Simulation summary

mixed 1:1:1 Cl:H:I monolayer on Si(111) (full coverage, ε = −2.5%) by PBEsol (remark: counted from the hydrogen-terminated face) -> surface stress increment -0.221 N/m
ThCdAsN (space group R-3m), (0001) surface by HSE06, with the vacuum from r2SCAN+rVV10 -> ionisation potential at the HSE06 level 3.55 eV, HSE06 electron affinity of the most stable surface 2.41 eV
vacancy on a threefold site in 5 nm of HfO₂ with a 3 nm SiO₂ underlayer by r2SCAN (Freysoldt) -> binding energy 0.000 eV, memory window 4.61 V, log10 retention time (s) 5.86, log₁₀(t_erase/s) -0.694
tetragonal Ag₂Cu₂O₃ (space group I4₁/amd) by r2SCAN -> mass density 7.03 g cm⁻³, formation energy with respect to competing phases 8 meV atom⁻¹, cohesive energy Ec 3.66 eV atom⁻¹